crystal	space group	case	functional	remark	result
otherwise H-terminated Si(001)-(2×1)	-	reaction SiHCl3(g) → SiHCl2* + Cl* (dissociative adsorption) at neighbouring atoms of two dimers in one row (bare Ge and bare Ge), 2.36 nm² cell	r2SCAN+rVV10	-	d(Si–Ge) at the TS (bond formed) 2.82 Å; d(Cl–Ge) at the TS (bond formed) 2.77 Å; TS bond length of the Si–Cl bond that is cleaved 2.14 Å; lower bound on ν‡ (imaginary mode, absolute value) 74 cm^-1
bcc tantalum metal	-	Mn-vacancy pair (MnTa–VTa), in the lowest form on its migration path	DFT (r2SCAN)	the same calculation in PBEsol missed its lab check	defect relaxation volume -16.0 Å³
S-for-Al substitution at the CSL interface of Al3Sc(111) and WC-type TaN(0001) (Ta-terminated)	-	substituting for Al 1.1 Å from the interface plane, one solute atom per 0.87 nm², matched at 1:4 surface cells, rotated by 0°, TaN strained by -1.6% and -1.6%	DFT (r2SCAN)	not checked against measurements; an idealized interface, with no sites tried inside the TaN	E_seg relative to a substitutional site in bulk Al3Sc (negative if bound) -0.33 eV
D8m pentatungsten trisilicide	-	(110) top surface, current in that plane and perpendicular to [001], single crystal with fully diffuse surfaces	r2SCAN + a Boltzmann size-effect model	not checked against measurements; its bulk resistivity comes from a calculation that missed its lab check	resistivity of a 5 nm wide square wire at 295 K 67.0 μΩ·cm; resistivity of a 10 nm wide square wire at 295 K 55.5 μΩ·cm; resistivity of a 20 nm wide square wire at 295 K 50.0 μΩ·cm
OH–ScSi(010) adsorption system (scandium/silicon surface termination, Miller indices in the c < a < b setting)	-	-	rev-vdW-DF2	-	Bader net charge Q_ads -0.75 e; ΔΦ (after minus before adsorption) at one adsorbate per 1.16 nm² 0.11 eV; largest harmonic frequency of the adsorbed species 3614 cm^-1
Mg segregant at the Ta-terminated Cu(111)/WC-type TaN(0001) coincidence interface	-	one solute atom per 0.66 nm², matched at 4:3 surface cells, rotated by 30°, TaN strained by -0.6% and -0.6%	DFT (r2SCAN)	this method missed its lab check; an idealized interface, with no sites tried inside the TaN; the host has moments that may be an artifact; the conductor would break within itself first	Rice-Wang change in work of separation per solute atom, solute on the Cu fracture surface (negative if embrittling) -0.56 eV; areal change in interface separation energy caused by the solute, solute left on the Cu surface -0.14 J m⁻²
a 5-atom Cu cluster on bare α-MoO3(010)	-	lowest form found, unreacted with the surface	DFT (PBEsol)	the same calculation in r2SCAN+rVV10 missed its lab check; an atom lies within the surface	energy gain per atom on clustering of isolated adatoms (positive if clustering is favourable) 0.01 eV; ΔE per atom relative to bulk metal 1.06 eV; cohesive energy per atom of the adsorbed cluster, including its bonding to the surface, vs. free atoms (positive = bound) 3.02 eV; fragmentation energy into adsorbed clusters of 3 and 2 atoms -0.07 eV
C2H4NO2⁻ binding to [Fe(H2O)6]³⁺ in water (giving [Fe(C2H5NO2)(OH)(H2O)4]²⁺ + H2O)	-	ligand, in any protonation state: glycinate	PBE0-D3(BJ)/SMD//B3LYP-D4 with no outer waters	the same calculation in ωB97M-V/SMD missed its lab check; the method's mean absolute error on like measurements is 8.8 log units	log stability constant (log₁₀ K) at 25 °C 25.6
unpassivated Ir(111) surface	-	reaction NMe2* → NMe* + CH3* (ligand's decomposition on a metal; following HNMe2 → NMe2* + H), 1.02 nm² cell	r2SCAN+rVV10	-	activation energy E_a 1.66 eV; reverse barrier 1.99 eV
densified amorphous SiO2	-	reaction Si-O + H2O → Si-OH + H-O of one molecule with one Si-O bond, at one 1.63 Å bond picked as typical, with the attacked Si bonded to 4 O, and the leaving O to 2 Si at an angle of 131° to the bond, at the transition state	r2SCAN+rVV10	the glass is a bond-switching model; the attacked bond doesn't fully break	Bader charge on Si at the site of attack 3.26 e; Bader charge on the leaving O atom -1.53 e; net Bader charge on the reacting molecule's O -1.38 e; AIM charge on the hydrogen atom being transferred 0.65 e
gas-phase reaction SnMe3(tBu) → SnHMe3 + Me2C=CH2	-	-	PBE0-D3(BJ)	-	modulus of the imaginary harmonic frequency of the transition structure 867 cm^-1; r‡(C···H), breaking 1.788 Å; r‡(Sn···C), breaking 2.490 Å; transition-state Sn-H bond length (bond being formed) 1.967 Å
amorphous In-Ga-Zn oxide (In:Ga:Zn = 5:1:6)	-	metal with the most spin at an O vacancy (charge +1)	DFT (r2SCAN)	not checked against measurements; a learned potential made the glass; the isotropic part lacks core polarization; such forms are almost never the stable ones; most sites may ionize in a larger cell	isotropic ⁶⁷Zn hyperfine coupling (mean over 4 sites where that is Zn) 192 MHz; isotropic ⁶⁷Zn hyperfine coupling (lowest of 4 sites where that is Zn) 145 MHz; isotropic ⁶⁷Zn hyperfine coupling (highest of 4 sites where that is Zn) 257 MHz; scatter (1σ) of the isotropic ⁶⁷Zn hyperfine coupling (over 4 sites where that is Zn) 52 MHz
Ca3Al2Si2	Immm	r2SCAN structure, axes a < b < c	LAK + Boltzmann transport with a constant mean free path	not checked against measurements	transverse orbital magnetoresistance Δρ/ρ at Bλ = 100 T nm (averaged over three axes) 0.52 %; transverse orbital magnetoresistance Δρ/ρ at Bλ = 1000 T nm (averaged over three axes) 27 %; orbital magnetoresistance with field parallel to current (average of three axes, B times mean free path = 100 T nm) 0.29 %; orbital magnetoresistance with field parallel to current (average of three axes, B times mean free path = 1000 T nm) 11 %
surface reaction CCCCC(ads) → CCCC(ads) + C(ads) on Si-terminated IrSi(011) (lattice constants b < a < c)	-	-	rev-vdW-DF2	-	transition-state C–C bond length for the bond being broken 2.15 Å; ν_imag of the transition state (magnitude, slab frozen) 330 cm^-1; Bader charge on the adsorbate in the transition state (net) -1.79 e; change in forward activation energy on including zero-point energy -0.07 eV
gaseous bis(1-dimethylamino-2-methyl-2-propoxo)tin (Sn(dmamp)2)	-	N atom (bonded to 3 C and Sn; one of 2 alike), isolated molecule	HSE06 ΔSCF on r2SCAN+rVV10 geometries	-	N 1s BE (vs. E_vac, one-point calibration to experiment) 404.88 eV; N 1s CLS relative to N coordinated to 3 H in an isolated NH3 molecule -0.64 eV
a-Si3N4 with an areal density of 4.3 per nm² for NH2 and 4.3 per nm² for NH	-	reaction Hhfac → hfac* + H* (by O-H scission, opening one of the surface's Si-N bonds; Hhfac = hexafluoroacetylacetone (enol)), 1.16 nm² cell, gas at 10 Pa	transition-state theory on ωB97M-V//r2SCAN+rVV10	r2SCAN+rVV10 missed its lab check on sticking probabilities; its edge-sharing tetrahedra may be unusually reactive; one patch of a glass that a learned potential made; the slab has a lower form; with estimated vibrations	base-10 logarithm of the unimolecular rate constant from the adsorbed state in s⁻¹ at 250 °C 10.7